According to HSE06 + SOC, Ge/Zn0.4375Cd0.5625S on Ge(110) (remark: this method failed a lab check: barrier for electrons) has an electron barrier from the first layer into the second of -0.266 eV.